| crystal | symmetry | case | lab value | theory | remark | result |
|---|---|---|---|---|---|---|
| Fe$_{3}$MnN$_{5}$ | P3m1 | - | - | r2SCAN | - | volume 10.1 Å³ per atom |
| YRh3 | P63/mmc | (11-20) surface | - | r2SCAN | - | surface energy 2.03 J/m² |
| O$_{5}$SbV | P2$_{1}$/c | (100)-oriented surface | - | r2SCAN+rVV10 | - | semilocal ionisation energy 9.32 eV; semilocal electron affinity 7.66 eV |
| Cu2CdSiSe4 | Pmn21 | (010) surface | - | r2SCAN | - | surface energy 0.19 J/m² |
| As$_{2}$Mg$_{4}$Te | R-3m | - | - | HSE06+D3 | - | formation energy -0.83 eV per atom |
| Nb$_{8}$O$_{12}$Rb$_{3}$ | I4mm | - | - | r2SCAN | - | bulk modulus 104 GPa |
| AlLu$_{2}$Ru | P4/mmm | - | - | r2SCAN | - | density 9.92 g/cm³; energy above competing phases 28 meV/atom; cohesive energy 5.17 eV/atom; states at Fermi level 0.36 per eV per atom |
| Bi$_{8}$Co$_{7}$Zr$_{8}$ | Pm | - | - | r2SCAN | - | net magnetic moment 0.00 μB per atom |
| inverse trirutile Cr2WO6 | P42/mnm | - | - | r2SCAN | - | overpotential of oxygen evolution 0.76 V; free energy of the step from OH to O 1.06 eV; free energy of adsorbed OH 0.78 eV; distance from 1.6 eV of the free energy of the step from OH to O 0.54 eV |
| Ni$_{5}$Pt$_{3}$ | P4/mmm | - | - | r2SCAN | - | volume 12.5 Å³ per atom |
| S$_{39}$Si$_{20}$ | P1 | - | - | r2SCAN+rVV10 | - | net magnetic moment 0.00 μB per atom |
| Mg$_{5}$Pt$_{6}$Tl | P4/mmm | - | - | r2SCAN | - | net magnetic moment 0.00 μB per atom |
| LiO$_{6}$SnWY | P2$_{1}$ | - | - | DD-r2SCANH with spin-orbit coupling | - | calculated band gap 3.05 eV |
| Fe7Co9 | Pm-3m | - | - | r2SCAN | - | formation energy -0.18 eV per atom |
| AgCr$_{8}$Ir$_{4}$Mg$_{2}$Pd$_{9}$ | P4/mmm | (001)-oriented surface | - | RPBE | - | adsorption energy of O by RPBE 0.37 eV; adsorption energy of CO by RPBE -1.04 eV; adsorption energy of O less that of CO by RPBE 1.41 eV |
| BaZr5TlN | Pmmn | - | - | PBEsol | - | shear modulus 28 GPa; Young's modulus 69 GPa |
| BeTe$_{3}$Zn$_{2}$ | Cc | - | - | r2SCAN+rVV10 | - | formation energy -0.50 eV per atom |
| BaAgMnAlS4 | I-4 | - | - | HSE06 | - | volume 23.4 Å³ per atom |
| In$_{3}$O$_{20}$Re$_{5}$Tl$_{2}$ | C2/m | - | - | r2SCAN | - | volume 17.8 Å³ per atom |
| NiSc$_{2}$Si$_{2}$ | C2/m | - | - | r2SCAN | - | density 4.22 g/cm³; energy above competing phases 3 meV/atom; cohesive energy 5.30 eV/atom; states at Fermi level 0.42 per eV per atom |
| Ba$_{11}$Bi$_{4}$Te$_{5}$ | Cc | - | - | r2SCAN+rVV10 | - | density 5.78 g/cm³; energy above competing phases 57 meV/atom; cohesive energy 3.98 eV/atom |
| OsRuTe$_{4}$ | P2$_{1}$2$_{1}$2$_{1}$ | - | - | r2SCAN+rVV10 | - | net magnetic moment 0.00 μB per atom |
| CClPa$_{2}$ | R-3m | (0001)-oriented surface | - | r2SCAN+rVV10 | - | work function 4.26 eV |
| CaN$_{6}$ | Fddd | - | density 2.2 g/cm³ | r2SCAN | - | density 2.24 g/cm³; energy above competing phases 78 meV/atom; cohesive energy 4.60 eV/atom |
| Ag$_{2}$Lu$_{5}$Sb | I4/mcm | (213)-oriented surface | - | r2SCAN+rVV10 | - | surface energy 1.41 J/m² |
| HfO$_{4}$Th | P2/c | - | - | r2SCAN | - | formation energy -3.97 eV per atom |
| V4P3S | P63/mmc | - | - | r2SCAN | - | density 4.82 g/cm³; energy above competing phases 43 meV/atom; cohesive energy 4.95 eV/atom; states at Fermi level 0.30 per eV per atom |
| Cd2Zn3Se3S2 | Cmc21 | - | - | HSE06 | - | calculated least direct gap 2.26 eV; calculated band gap with spin-orbit coupling 2.17 eV |
| BiFe$_{2}$O$_{5}$ | Pbam | - | - | r2SCAN+U | - | volume 12.0 Å³ per atom |
| AgMoO3 | Pm-3m | - | - | r2SCAN | the magnetic order is undecided | net magnetic moment 0.04 μB per atom |
| La$_{15}$O$_{16}$RuS$_{8}$Se$_{4}$ | Pmm2 | (102)-oriented surface | - | r2SCAN | may be polar | surface energy 0.75 J/m² |
| RhSm$_{4}$Sn$_{4}$ | Pnma | (101)-oriented surface | - | r2SCAN | - | surface energy 1.04 J/m² |